compound & space group & case & functional & remark & result & experimental value \\
\hline
Co2RuNb & No. 25 & uniaxial [100] strain of +1% & PET-OMat-S (machine-learned potential) & - & V/N 13.1 A^3/atom & - \\
Mo3Ru4 & No. 166 & - & PET-OMat-S (machine-learned potential) & - & GH 105.1 GPa; polycrystalline Young's modulus (Hill) 278.5 GPa; elastic stiffness constant C11 426.2 GPa; elastic stiffness constant C12 202.8 GPa; elastic stiffness constant C13 163.0 GPa; elastic stiffness constant C33 485.4 GPa & - \\
TiSnPb2O6 & No. 38 & - & PBE & - & calculated density 8.091 g cm⁻³; average nearest-neighbor distance 2.051 Å; a 3.999 Å; cell length b 7.999 Å; cell length c 8.687 Å; mean bond length between the Sn site and its 5 nearest neighbours 2.057 Å & - \\
TaFeBa2O6 & No. 123 & - & r2SCAN & - & electronic density of states near the Fermi level (within about 0.2 eV) 0.139 states/eV per atom; spin polarisation of the electronic states near the Fermi level -66.27 %; maximum atom-resolved spin moment 3.982 μ_B & - \\
AgMg2GaS4 & Pmn21 & - & PBEsol & - & electron band mass 0.21 m₀ & - \\
MnPBr & Pca21 & spins alternating (001) planes & HSEsol & - & maximum atom-resolved spin moment 3.692 μ_B & - \\
PtHfS4 & No. 10 & uniaxial [001] strain of -3% & LDA & - & direction-averaged hole mass mh (harmonic mean) 0.496 m₀; E_strained − E_unstrained 5.531 meV per atom; σ (uniaxial, tension positive) -2.992 GPa & - \\
Al5InN6 & No. 146 & - & SevenNet-l3i5+D3(BJ) (machine-learned potential) & - & formation enthalpy -1.25 eV per atom & - \\
Cs4As3Cl3 & Cm & -2% biaxial strain in the (001) plane & PBEsol & - & V/N 39.2 A^3/atom & - \\
Zn4GeSiO8 & No. 82 & under +1.2% shear between [001] and [100] & PBEsol & doubtful & direction-averaged hole mass mh (harmonic mean) 2.774 m₀ & - \\
NbTi3C4 & No. 215 & - & r2SCAN+SOC & - & formation enthalpy -0.34 eV per atom & - \\
Ni3Pt3Fe2 & No. 99 & uniaxial [001] strain of -2% & PBEsol & - & a 3.767 Å; cell length c 7.048 Å; calculated density 14.50 g cm⁻³; average nearest-neighbor distance 2.505 Å; minimum first-shell distance around Fe 2.438 Å; distance from iron to the furthest atom in its first coordination sphere 2.736 Å & - \\
NiIrAs & No. 129 & - & PET-OMat-S (machine-learned potential) & - & GH 49.84 GPa; polycrystalline Young's modulus (Hill) 138.4 GPa; elastic stiffness constant C11 252.5 GPa; elastic stiffness constant C12 178.4 GPa; elastic stiffness constant C13 169.4 GPa; elastic stiffness constant C33 328.3 GPa & - \\
SnKF3 & No. 221 & - & PBEsol & without LO-TO splitting & highest phonon wavenumber at q = 0 (without LO–TO splitting) 137 cm^-1 & - \\
zinc-blende WN & - & - & PBE & doubtful: it includes the strain energy of another functional's geometry & formation enthalpy 0.19 eV per atom & WN (δ, WC-type, P-6m2): formation enthalpy -24.5 kJ/mol, or -0.127 eV/atom (298 K) \\
BiSe & No. 194 & - & PBE+rVV10L & - & formation enthalpy -0.17 eV per atom & BiSe (P-3m1): formation enthalpy -48.1 kJ/mol, or -0.249 eV/atom (298.15 K, direct synthesis calorimetry) \\
WMoO5 & No. 26 & - & LDA & - & electronic density of states near the Fermi level (within about 0.4 eV) 0.354 states/eV per atom & - \\
Al2GaIn2Sb5 & No. 8 & biaxially strained by -1.5% in the (001) plane & HSE06@PBE & - & computed band gap Eg 0.98 eV & - \\
Pb3Sn & No. 156 & external pressure of 1.5 GPa & LDA & - & a 4.663 Å; cell length c 7.714 Å; calculated density 8.462 g cm⁻³; average nearest-neighbor distance 2.855 Å; minimum first-shell distance around Pb 2.844 Å; distance from lead to the furthest atom in its first coordination sphere 2.909 Å & - \\
SnGeTe2 & No. 166 & biaxially strained by +0.8% in the (0001) plane & r2SCAN & - & computed Eg^dir 0.327 eV & - \\
Tl2ClI & No. 166 & - & MACE-MPA-0 (machine-learned potential) & - & V/N 39.7 A^3/atom & - \\
zinc-blende SiSn & - & uniaxial [111] strain of +2% & GW (G0W0@PBE) & - & computed Eg^dir 0.729 eV & - \\
sulvanite-type TaCu3Se4 & - & +2.4% [111] uniaxial strain, lateral dimensions fixed & PBEsol & - & direction-averaged hole mass mh (harmonic mean) 0.620 m₀; E_strained − E_unstrained 2.533 meV per atom; σ (uniaxial, tension positive) 1.512 GPa & - \\
Zr2Ni & I4/mcm & - & optB88-vdW & - & electronic density of states near the Fermi level (within about 0.2 eV) 1.057 states/eV per atom & - \\